Calculated properties

| compound | space group | case | theory | remark | result |
|---|---|---|---|---|---|
| Zn2Hg2SeTe3 | P3m1 | -1.6% biaxial strain parallel to (10-10) | PBEsol | without LO-TO splitting | highest zone-center phonon 192 cm-1 |
| SrNiBr6 | R-3m | - | vdW-DF2 | - | formation energy -1.19 eV/atom |
| iron distannide (FeSn2) | Fmmm | - | HSE06 | - | formation energy 0.08 eV/atom |
| Hg3Mg3Se5Te | P3m1 | - | PBEsol | - | elastic constant C44 11.26 GPa; Poisson's ratio (Hill average) 0.372; longitudinal speed of sound in a polycrystal 3.322 km/s; transverse speed of sound in a polycrystal 1.500 km/s; elastic Debye temperature 164.7 K |
| YFe2Si2 | I4/mmm | - | PET-OMAD-S (machine-learned potential) | - | bulk modulus 142 GPa |
| BaTaNbO6 | Cm | - | LDA | - | volume 15.0 Å³/atom |
| CaScPt2Ga2 | P-3m1 | - | r²SCAN | - | resistivity at 300 K 23.4 μΩ cm |
| Mg5STe4 | R3m | - | r²SCAN | - | lowest optical phonon at the zone centre (negative if imaginary) 28.66 cm⁻¹; mean lattice thermal conductivity at 300 K 7.642 W/(m K); lattice thermal conductivity across the c axis at 300 K 8.523 W/(m K); mean lattice thermal conductivity at 300 K with a single isotope of each element 7.937 W/(m K) |
| LaNiGa3 | I4mm | - | SCAN | - | density of states within about 0.2 eV of the Fermi level 0.468 states/eV per atom |
| Ge5Si2C | Cmm2 | P = 16 GPa | GFN1-xTB (tight binding) | - | lowest optical phonon at the zone centre (negative if imaginary) 46.16 cm⁻¹ |
| HfSn2C3 | P3m1 | - | MACE-MPA-0 (machine-learned potential) | - | lowest optical phonon at the zone centre (negative if imaginary) 55.57 cm⁻¹ |
| Ag2CuSbS4 | I-42m | - | PBEsol | without LO-TO splitting | highest zone-center phonon 310 cm-1 |